Task: estimate the TASK on r²SCAN+rVV10 geometries result for the W/o-Hf0.5Zr0.5O2/W stack in short circuit ((001)-oriented Pca2_1 film, (110)-oriented metal) (8 cation planes thick, ordered alloy, bcc W strained to fit the film, abrupt single-domain model, polarization counted from cubic fluorite, with 1 O removed for each outermost cation at its top interface, at the bottom electrode) (remark: the same calculation in r2SCAN+rVV10 missed its lab check; includes any change in the interface's bonding).
Answer: ferroelectric modulation of the electron barrier height (polarisation away from minus towards the electrode) -0.64 eV

Q: What does r²SCAN+rVV10 give for a shorted capacitor of polar (Pca21) Hf0.5Zr0.5O2 (111) between Ru(0001) electrodes (6 cation planes thick, ordered alloy, hcp Ru strained to fit the film, abrupt single-domain model, polarization counted from cubic fluorite, with 1/2 H added for each outermost cation at its top interface, at the bottom electrode) (remark: this method missed its lab check; includes any change in the interface's bonding)?
A: The ferroelectric modulation of the electron barrier height (polarisation away from minus towards the electrode) is -0.19 eV, the ferroelectric modulation of the electron barrier height after scaling to a thick film (polarisation away from minus towards the electrode) is -0.18 eV and the λ_eff is -0.025 Å.

Q: What does TASK on r²SCAN+rVV10 geometries give for a metal-ferroelectric-metal stack of (111)-oriented Pca2_1 Hf0.5Zr0.5O2 and Rh(111) electrodes at zero bias (monodomain ordered-alloy ferroelectric 6 cation layers thick, fcc Rh constrained to its in-plane lattice, abrupt interfaces, polarization with respect to Fm-3m fluorite) (remark: the same calculation in r2SCAN+rVV10 missed its lab check; includes any change in the interface's bonding)?
A: The ferroelectric modulation of the electron barrier height (polarisation away from minus towards the electrode) is -0.10 eV.

Task: estimate the LDA on r²SCAN+rVV10 geometries result for the Mo/o-Hf0.5Zr0.5O2/Mo stack in short circuit ((001)-oriented Pca2_1 film, (110)-oriented metal) (8 cation planes thick, ordered alloy, bcc Mo strained to fit the film, abrupt single-domain model, polarization counted from cubic fluorite, with 1/2 F added for each outermost cation at its top interface, at the bottom electrode) (remark: the same calculation in r2SCAN+rVV10 missed its lab check; includes any change in the interface's bonding).
Answer: ferroelectric modulation of the electron barrier height (polarisation away from minus towards the electrode) 0.13 eV

Q: What does PBEsol with a finer k-mesh on r²SCAN+rVV10 geometries give for a shorted thin-film capacitor of wurtzite-structured AlN(0001) with Si-terminated NiSi2(001) as top and bottom electrodes (ferroelectric thickness 8 cation layers, mismatch strain applied to fluorite-phase NiSi2, abrupt junctions, one domain) (remark: the same calculation in r2SCAN+rVV10 missed its lab check; an electrode reconstructed; includes any change in the interface's bonding)?
A: The ferroelectric modulation of the electron barrier height (polarisation away from minus towards the electrode) is -0.70 eV.

Task: estimate the LDA on r²SCAN+rVV10 geometries result for a wurtzite Al0.75Sc0.25N(0001) thin-film capacitor with its top and bottom Cr(111) electrodes shorted together (monodomain layer 8 cation planes thick, lower-fraction cation ordered into zigzag chains, abrupt junctions, bcc Cr strained to be commensurate with the layer) (remark: the same calculation in r2SCAN+rVV10 missed its lab check; the electrode is strained by up to 7.1%; an electrode reconstructed; sensitive to spin; includes any change in the interface's bonding).
Answer: ferroelectric modulation of the electron barrier height (polarisation away from minus towards the electrode) -0.03 eV

Task: estimate the TASK on r²SCAN+rVV10 geometries result for a shorted thin-film capacitor of wurtzite-structured Al0.67Sc0.33N(0001) with Ta-terminated TaN(111) as top and bottom electrodes (8 cation layers thick, ordered alloy with minority cations in zigzag chains, rock-salt TaN strained to match the film, abrupt interfaces, single domain) (remark: the same calculation in r2SCAN+rVV10 missed its lab check; the electrode is strained by up to 5.4%; a band edge is near the Fermi level in r2SCAN+rVV10, so carriers may spill into the film; includes any change in the interface's bonding).
Answer: ferroelectric modulation of the electron barrier height (polarisation away from minus towards the electrode) 0.76 eV

Q: What does RPBE on r²SCAN+rVV10 geometries give for the Hf/o-HfO2/Hf stack in short circuit ((001)-oriented Pca2_1 film, (0001)-oriented metal) (8 cation layers thick, hcp Hf strained to match the film, abrupt interfaces, single domain, polarization relative to cubic fluorite) (remark: the same calculation in r2SCAN+rVV10 missed its lab check; the electrode is strained by up to 5.6%; includes any change in the interface's bonding)?
A: The ferroelectric modulation of the electron barrier height (polarisation away from minus towards the electrode) is -0.42 eV.

Q: What does PBEsol on r²SCAN+rVV10 geometries give for a wurtzite Al0.67Sc0.33N(0001) thin-film capacitor with its top and bottom W(110) electrodes shorted together (monodomain layer 8 cation planes thick, lower-fraction cation ordered into zigzag chains, abrupt junctions, bcc W strained to be commensurate with the layer) (remark: the same calculation in r2SCAN+rVV10 missed its lab check; includes any change in the interface's bonding)?
A: The ferroelectric modulation of the electron barrier height (polarisation away from minus towards the electrode) is -0.47 eV.

Q: What does TASK on r²SCAN+rVV10 geometries give for a P4mm PbTiO3(001) ferroelectric capacitor with MoO2-terminated SrMoO3(001) top and bottom electrodes in short circuit (tFE = 17 cation layers, PbO-terminated, cubic perovskite SrMoO3 strained to the FE lattice, sharp interfaces, single domain) (remark: the same calculation in r2SCAN+rVV10 missed its lab check; sensitive to the k-mesh; carriers spilled into the film in r2SCAN+rVV10, so barriers and fields reflect a pinned band edge, not the interface; includes any change in the interface's bonding)?
A: The ferroelectric modulation of the electron barrier height (polarisation away from minus towards the electrode) is 0.99 eV.

Task: estimate the TASK on r²SCAN+rVV10 geometries result for a metal-ferroelectric-metal stack of (111)-oriented Pca2_1 HfO2 and Pt(111) electrodes at zero bias (tFE = 6 cation layers, Pt (fcc) strained to the FE, abrupt interfaces, single domain, P referenced to Fm-3m fluorite) (remark: the same calculation in r2SCAN+rVV10 missed its lab check; an electrode reconstructed; includes any change in the interface's bonding).
Answer: ferroelectric modulation of the electron barrier height (polarisation away from minus towards the electrode) -0.12 eV

Task: estimate the r²SCAN+rVV10 result for a wurtzite AlN(0001) capacitor with Mo-terminated MoN(0001) electrodes under short-circuit boundary conditions (film thickness 8 cation planes, NiAs-structured MoN strained in-plane to match the film, atomically sharp interfaces, single-domain state) (remark: this method missed its lab check; includes any change in the interface's bonding).
Answer: ferroelectric modulation of the electron barrier height (polarisation away from minus towards the electrode) -0.65 eV, ferroelectric modulation of the electron barrier height after scaling to a thick film (polarisation away from minus towards the electrode) -0.63 eV and λ_eff -0.021 Å